Computed values

compound	symmetry	case	theory	remark	result
Bi2 Se3	R-3c	Ti_Bi center, 1 out of 12	LDA	-	total spin moment per cell 1 μB; highest spin magnetic moment among all atomic sites 0.758 μB
O2 W1 (110) surface	Fm-3m	3.5 Å thick film	HSE06	-	calculated band-gap energy 0.00 eV
Mn1 Pd8 V2 (001) surface	C2/m	11.7 Å thick film	PBEsol	doubtful	magnetic moment 0.15 μB per atom
Co1 Ga3 Zr2	-	film, in (10-10) orientation,, ~9 Å thick, indexed on the ordered crystal's axes, outermost Ga replaced by Sn	LDA	-	near-Fermi-level density of states (DOS, window half-width ≈ 0.2 eV) 0.955 states/eV per atom